{"compound": "gas-phase reaction WF6 + Si(OCH3)(OSiH3)3 → W(CH3O)F5 + SiF(OSiH3)3", "system": "second reactant: a molecular model of a methoxy group; surface modeled: silica", "method": "r²SCAN-D4//ωB97X-D3(BJ)", "remark": "not checked against measurements", "heat of reaction ΔH at 298 K [kJ mol⁻¹]": -50.4}
{"compound": "individual Rh adatom at the Cu(111) B-step with triangular microfacets", "method": "DFT-PBEsol", "remark": "the same calculation in r2SCAN+rVV10 missed its lab check on metal adatoms; the adatom is metastable, as it's lower once it enters or rearranges the surface", "adsorption energy at the base of the step, with respect to an isolated atom (negative means binding) [eV]": -5.387}
{"compound": "As-doped 4H-SiC (P6₃mc, 0.781% of Si sites substituted, 3.8×10²⁰ cm⁻³)", "system": "periodic array of neutral dopants, site beside 4 C (quasi-cubic), at the undoped r2SCAN lattice, site symmetry 3m, no spin-orbit coupling", "method": "TASK on r²SCAN geometries", "remark": "not checked against measurements; another form is close in energy, and other methods may prefer it", "electron Fermi energy (EF − Ec) with the donors replaced by host atoms and their electrons compensated by jellium [eV]": 0.246}
{"compound": "anatase TiO₂ with 4 Ti replaced by Zr in a supercell of 8 formula units", "system": "one quasi-random cell, stress-free, space group P21, the ideal anatase cell's axes a ≤ b", "method": "PBEsol on r²SCAN+rVV10 geometries", "remark": "this method missed its lab check", "a-axis high-frequency permittivity ε∞": 5.56, "relative permittivity at optical frequencies for E ∥ b": 5.56, "c-axis electronic dielectric constant": 5.12}
{"compound": "InGaZnO4", "space_group": "P2/m", "system": "Hf on In's site next to a vacancy of O, with its cations ordered, on the In site with 6 O neighbours at a mean 2.19 Å and the O site with 1 Ga + 3 In neighbours at a mean 2.15 Å, net spin 0 μB at charge +3 and 1 μB at charge +2", "method": "DFT-HSE06", "remark": "one charge is never the lowest (negative U); the pair isn't bound at some charges", "generalized coordinate change ΔQ, charge states +3/+2 [amu^½ Å]": 4.11, "largest atomic displacement between the +3 and +2 charge states [Å]": 0.20}
{"compound": "β-Si3N4(0001) with 6.0 OH and 6.0 NH per nm²", "system": "reaction C4H12NOSi* + H* → C4H13NOSi at a full inhibitor layer of bis(dimethylamino)dimethylsilane (bound by SiMe2(NMe2)2 + H* → SiC4H12N* + C2H7N; 2.0 per nm²), 1.50 nm² cell", "method": "optB88-vdW//r²SCAN+rVV10", "remark": "r2SCAN+rVV10 missed its lab check on layers' densities and losses; the products lie above the transition state; the slab has a lower form", "reaction barrier [eV]": 2.56}
{"compound": "a vacancy of S in free-standing monolayer GaS", "method": "rev-vdW-DF2", "remark": "not checked against measurements", "neutral-defect formation energy with μ_S from α-S [eV]": 2.63, "formation energy in charge state 0 with the chemical potentials at the Ga-rich limit [eV]": 1.35, "formation energy in charge state 0 with the chemical potentials at the S-rich limit [eV]": 2.63}
{"compound": "pair of neutral K and Nb atoms in vacuum", "system": "lowest electronic state found, the interaction energy over the bare nuclei's repulsion", "method": "scalar-relativistic r²SCAN", "remark": "not checked against measurements", "ratio of the interatomic potential to the unscreened nuclear Coulomb repulsion at 0.6 Å": 0.0437, "ratio of the interatomic potential to the unscreened nuclear Coulomb repulsion at 0.7 Å": 0.0314, "ratio of the interatomic potential to the unscreened nuclear Coulomb repulsion at 0.8 Å": 0.0226, "ratio of the interatomic potential to the unscreened nuclear Coulomb repulsion at 0.9 Å": 0.0159, "ratio of the interatomic potential to the unscreened nuclear Coulomb repulsion at 1 Å": 0.0115, "ratio of the interatomic potential to the unscreened nuclear Coulomb repulsion at 1.1 Å": 0.00838}
{"compound": "Si-I", "system": "Znᵢ defect", "method": "DD-RSH-CAM", "remark": "a lower state may be missing; a less sure level; may be too deep; this method missed its lab check", "(+1/0) CTL above the VBM [eV]": 0.70, "(+1/0) CTL below the CBM [eV]": 0.39}
{"compound": "an extra Ru atom in amorphous sp²-bonded BN", "system": "mean over cells' lowest sites", "method": "DFT-r2SCAN", "remark": "not checked against measurements; the glass is a bond-switching model", "(+1/0) CTL above the VBM [eV]": 0.91, "(0/-1) CTL above the VBM [eV]": 1.69}
{"compound": "clean 2×2-reconstructed AlN(0001) with aluminum adatoms", "system": "reaction H2O(g) → OH* + H* (dissociative adsorption; OH goes to the Al rest atom and H to the Al adatom) at an adatom and the nearest rest atom (bare Al and bare Al), 1.00 nm² cell", "method": "HSE06-D3(BJ)//r²SCAN+rVV10", "remark": "its k-points omit Γ, so the gap may be too wide", "calculated pre-reaction bandgap of the thin slab with surface states included [eV]": 1.88, "E_HOMO (slab, vs. vacuum, before reaction) [eV]": -4.66, "vacuum-referenced LUMO level of the slab prior to the reaction [eV]": -2.78, "calculated E_gap (thin slab, incl. surface states, TS) [eV]": 1.84, "calculated final-state thin-slab band gap (products adsorbed, surface states included) [eV]": 1.67}
{"compound": "*SiH₃CH₂CHCH₂ → *CH₂CHCH₂ + *SiH₃ on the Si-terminated (111) facet of NiSi₂", "method": "rev-vdW-DF2", "remark": "not checked against measurements", "reaction energy E_rxn, non-interacting separate adsorbates [eV]": -0.43}
{"compound": "gas-phase dissociation InHMeCl → InHCl + CH3", "method": "PBE0-D3(BJ)//ωB97X-D3(BJ)", "remark": "not checked against measurements", "BDE(0 K) [eV]": 2.59}
{"compound": "amorphous SiO₂ surface with an OH density of 4.1 nm⁻²", "system": "dichlorodimethylsilane adsorbed, 1.45 nm² cell, gas at 10 Pa", "method": "transition-state theory on rev-vdW-DF2//r²SCAN+rVV10", "remark": "not checked against measurements; one patch of a glass that a learned potential made; the slab has a lower form", "log10(equilibrium coverage) of the molecularly adsorbed species at 250 °C, as a fraction of sites and with reactions neglected": -5.8}
{"compound": "pair of neutral B and Mg atoms in vacuum", "system": "lowest electronic state found, spin-unrestricted", "method": "scalar-relativistic r²SCAN", "⟨S²⟩ at 2.2 Å": 1.26}
{"compound": "wurtzite Al₀.₆₇Sc₀.₃₃N(0001) film sandwiched between two Pt(111) electrodes under short-circuit boundary conditions", "system": "8 cation planes thick, ordered alloy with zigzag chains of the rarer cation, fcc Pt strained to fit the film, abrupt single-domain model, with Al in place of all the outermost cations at its top interface, at the bottom electrode", "method": "TASK on r²SCAN+rVV10 geometries", "remark": "the same calculation in r2SCAN+rVV10 missed its lab check; includes any change in the interface's bonding", "change in electron Schottky barrier height on polarization reversal (P away from minus toward the electrode) [eV]": -0.47}
{"compound": "La₂O₃ (0001) (hexagonal, hydroxylated, 10.0 OH/nm²)", "system": "reaction O-H* + Ta(NtBu)(NEt2)3 → O-Ta(NtBu)(NEt2)2* + HNEt2 (first ligand exchange), 1.20 nm² cell", "method": "r²SCAN+rVV10", "remark": "crowded by its periodic images", "transition-state Bader charge of the reacting Ta atom [e]": 2.62, "transition-state Bader charge of the reacting N atom [e]": -1.18}
{"compound": "the reaction N2* → 2 N* on Si-terminated tetragonal MoSi2(112) precovered with 16.9 Si per nm²", "system": "1.24 nm² cell", "method": "RPBE//rev-vdW-DF2", "remark": "the layer has a lower arrangement that the search missed; the surface itself rearranges; counts from the reactant's rearranged layer", "apparent activation energy relative to the gas-phase reactant [eV]": 1.11, "ΔETS relative to the clean surface (gas-phase reference for both) [eV]": -0.58}
{"compound": "bare monoclinic HfO2(001)", "system": "C atom (in C2H3O; bonded to O and C, and to O of the surface) of reacted acetic acid (split into C2H3O (on Hf and O) and OH (on Hf)), coverage 0.95 per nm²", "method": "r²SCAN on r²SCAN+rVV10 geometries", "remark": "the surface is metastable, as it has a lower form; other products may be lower; less sure, as electrons probably drifted into a level that the hole pulls down", "q_Bader(C) with the core hole (hole charge included) [e]": 0.52, "extra electrons in the adsorbate's Bader volumes with the core hole relative to the ground state (overestimate of charge transfer)": 0.92}
{"compound": "gaseous In(NEtMe)", "system": "name: (ethylmethylamido)indium", "method": "ωB97M-V//ωB97X-D3(BJ)", "remark": "not checked against measurements", "adiabatic electron affinity [eV]": 0.09}
{"compound": "gas-phase ion-pair formation e⁻ + Si(O)MeCl → Si(O)Me⁺ + Cl⁻ + e⁻", "method": "r²SCAN-D4//ωB97X-D3(BJ)", "remark": "not checked against measurements", "thermochemical threshold Eth(0 K) [eV]": 9.20}
{"compound": "Lu₅Pb₃", "space_group": "P6₃/mcm", "system": "r2SCAN structure", "method": "r²SCAN + spin-orbit coupling", "⟨vF⟩ [×10⁵ m/s]": 2.65}
{"compound": "reaction CH₃CH* + O* → CH₂CH* + OH* on the Mo(111) surface", "method": "harmonic transition-state theory on RPBE//rev-vdW-DF2", "log10 of the forward rate constant in site⁻¹ s⁻¹ at 200 °C and unit coverages": 3.1, "log10 of the forward rate constant in site⁻¹ s⁻¹ at 300 °C and unit coverages": 4.7, "log10 of the forward rate constant in site⁻¹ s⁻¹ at 400 °C and unit coverages": 5.8, "lg(k_rev/s⁻¹) at 300 °C, site-normalised, unit coverages": 6.2}
{"compound": "4H-CSi", "system": "W_Si defect, 4H polytype, charge 0, spin 1, on the quasi-cubic site of Si, about C3v symmetry, nucleus: C with 4 Si at 1.88 to 1.89 Å, 4.88 Å from the atom with the most spin, mean of 3 alike", "method": "r²SCAN on HSE06 geometries", "∫(ρ↑ − ρ↓) dV over the atom's Voronoi cell [electrons]": 0.006}
{"compound": "formation of [Cd(C₂H₂N₃)(H₂O)₅]⁺ from [Cd(H₂O)₇]²⁺ and C₂H₂N₃⁻ with release of 2 H₂O in aqueous solution", "system": "ligand, in any protonation state: 1,2,4-triazole", "method": "DLPNO-CCSD(T)/CBS//B3LYP-D4 plus ωB97M-V/SMD solvation with no outer waters", "remark": "the same calculation in ωB97M-V/SMD missed its lab check; the method's mean absolute error on like measurements is 9.5 log units", "log K for binding at 25 °C": 10.2}
{"compound": "pair of neutral Sr and Rh atoms in vacuum", "system": "lowest electronic state found, the interaction energy over the bare nuclei's repulsion", "method": "scalar-relativistic r²SCAN", "remark": "not checked against measurements", "ratio of the interatomic potential to the unscreened nuclear Coulomb repulsion at 1.3 Å": 0.00221, "ratio of the interatomic potential to the unscreened nuclear Coulomb repulsion at 1.4 Å": 0.00140, "ratio of the interatomic potential to the unscreened nuclear Coulomb repulsion at 1.5 Å": 0.000834, "ratio of the interatomic potential to the unscreened nuclear Coulomb repulsion at 1.6 Å": 0.000446, "ratio of the interatomic potential to the unscreened nuclear Coulomb repulsion at 1.8 Å": 1.61e-05, "ratio of the interatomic potential to the unscreened nuclear Coulomb repulsion at 2 Å": -0.000149}
{"compound": "clean (100) surface of TiN", "system": "O atom (bonded to O, and to Ti of the surface; one of 2 alike) of intact adsorbed O3, coverage 0.86 per nm²", "method": "PBEsol ΔSCF on r²SCAN+rVV10 geometries", "remark": "not checked against measurements; at best metastable, as a reacted form is lower", "O 1s core-level shift (CLS) in binding energy from O bonded to O in the free O₃ molecule, after addition of the adsorbate-free work function [eV]": -7.86}
{"compound": "Al₂Au", "space_group": "Fm3̄m", "system": "N bound to the Al vacancy, N next to 4 Al, one Au atom moved from its own site to a site of Al, including the vacancy's formation, N taken from NH3 with release of H2, removed Al referred to the pure element", "method": "DFT-r2SCAN", "remark": "not checked against measurements", "solution energy without ZPE correction [eV]": 2.94, "ZPE-corrected solution energy [eV]": 2.51}
{"compound": "Σ75 (7-51)[11-2] symmetric tilt grain boundary in CsCl-type IrAl", "method": "DFT-r2SCAN", "radius of the largest interstitial hole, to the nearest nucleus [Å]": 2.18}
{"compound": "substitutional Pt on the S site in freestanding 2H-MoS₂ monolayer", "method": "r²SCAN+rVV10 + spin-orbit coupling", "remark": "such values missed their lab check", "(0/-1) CTL above the VBM [eV]": 1.89, "(0/-1) CTL below the CBM [eV]": -0.16, "vacuum-aligned ε(0/-1) [eV]": -4.24}
{"compound": "pair of neutral Zn and Pb atoms in vacuum", "system": "lowest electronic state found, head-on collision, by centre-of-mass energy", "method": "scalar-relativistic CCSD(T)", "remark": "not checked against measurements", "r_min at 300 eV [Å]": 0.922}
{"compound": "2H-Se₂W", "system": "Pd_W defect", "method": "DFT-HSE06", "nearest-neighbor Pd-Se distance (charge state +1) [Å]": 2.42, "Pd off-site displacement, q = +1 [Å]": 0.53, "nearest-neighbor Pd-Se distance (charge state 0) [Å]": 2.40, "Pd off-site displacement, q = 0 [Å]": 0.58, "nearest-neighbor Pd-Se distance (charge state -1) [Å]": 2.41, "Pd off-site displacement, q = -1 [Å]": 0.62}